Compound, Symmetry, Method, Result
InAuHf, #216, DFT-PBEsol, mean electron mass 0.30 m_e
MgCd2Se2Te, #44, DFT-r2SCAN, volume 30 Å³/atom
CoRu2Sc3, #123, DFT-PBEsol, volume 15 Å³/atom
Ti2Si, P4/nmm, PET-MAD-S 1.6 (machine-learned potential), volume 16 Å³/atom